Calculated properties

Na2PdF5 (space group P21/c) by r2SCAN+rVV10 -> heat of formation -2.30 eV atom⁻¹
TeSe2 (space group R-3m) by r2SCAN+D4 -> heat of formation 0.01 eV atom⁻¹
ZrCu2Cd (space group Fm-3m) by r2SCAN meta-GGA -> heat of formation -0.18 eV atom⁻¹
Cr1 In7 O32 V8 (space group C2/m, no. 12) by HSE06 hybrid DFT -> heat of formation -2.15 eV atom⁻¹
3R-LaCuO₂ by r2SCAN meta-GGA -> heat of formation -2.51 eV atom⁻¹
N4 Ta1 Zr4 (space group I4/m, no. 87) by r2SCAN meta-GGA -> heat of formation -1.66 eV atom⁻¹
La6CoIn2 (space group P-62m) by r2SCAN meta-GGA -> heat of formation -0.31 eV atom⁻¹
orthorhombic GeS2 (space group Fdd2) by HSE06+D3 -> heat of formation -0.39 eV atom⁻¹; vs experiment: GeS2 (phase not stated): formation enthalpy = -0.4332 eV/atom (298 K)